Crystal & Space group & Case & Functional & d$_{min}$(Li–Si), q = 0 [angstrom] & off-center displacement of Li (charge state 0) [angstrom] & d$_{min}$(Li–Si), q = -2 [angstrom] & off-center displacement of Li (charge state -2) [angstrom] \\
\hline
GeSi$_3$ & P-4m2, no. 115 & substitutional Li impurity at the Si site, chemically ordered alloy, 2g lattice site, coordination shell of 2 Si and 2 Ge with mean radius 2.38 Å & r²SCAN & 2.36 & 0.48 & 2.36 & 0.07 \\